First-principles data

monoclinic Ga₂O₃, substitutional niobium on the gallium site, Ga_oct site, defect charge +2 by r²SCAN -> off-center displacement of Nb 0.09 angstrom
diamond (C), niobium on a lattice site, q = -1, 2 unpaired spins by r²SCAN -> off-center displacement of Nb 0.00 angstrom
ZnInGaO₄ (R3m), substitutional niobium on the indium site, ordered model, q = +2 by r²SCAN -> off-center displacement of Nb 0.14 angstrom
corundum (Al₂O₃), substitutional niobium on the aluminum site, net charge +2 e by r²SCAN -> off-center displacement of Nb 0.06 angstrom
3C-SiC (F-43m), substitutional niobium on the carbon site, charge state +1, Nb relaxed off-center by r²SCAN -> off-center displacement of Nb 0.96 angstrom
ZB GaAs, substitutional niobium on the gallium site, charge q = 0, 2S = 2 by r²SCAN -> off-center displacement of Nb 0.01 angstrom